r2SCAN predicts that ordered Hf0.75Ti0.25C in Pm-3m, cubic has an ε″ (interband, 0.5 eV) of 28, an ε″ (interband, 0.75 eV) of 32, an ε″ (interband, 1 eV) of 26, an ε″ (interband, 1.25 eV) of 20, an ε″ (interband, 1.5 eV) of 17 and an ε″ (interband, 2 eV) of 15.